Within optB88-vdW, the (001) face of IrPdSi2 (space group P21/m, monoclinic) (12.1 Å thick film) is found to have a DOS within ~0.2 eV of EF of 0.327 states/eV per atom.
ScZrAl (space group I4mm) was studied in MVS, where its DOS within ~0.2 eV of EF equals 0.667 states/eV per atom and its avg. Fermi velocity vF equals 3.756 10⁵ m/s.
Zn substituting for Si in Sc3SiTe2 (space group C2/m, monoclinic) (1 out of 6) was studied in DFT-PBEsol, where its substitutional energy equals 1.7 eV.
Within HSEsol+SOC, Hf2CoSn (space group P21/m, monoclinic) is found to have a computed band gap of 0.0 eV.